DFT results

Crystal; System; Functional; Remark; E_form at the most stable site (OH beside 2 trapped e⁻, q = -1) [eV]
interstitial H in amorphous Sn-Zn oxide (Sn:Zn = 1:2); 154-atom sample no. 4, Fermi level at the conduction band minimum, against ½H2; HSE06; "a learned potential made the glass; not checked against measurements; includes a lasting rearrangement of the glass"; 0.20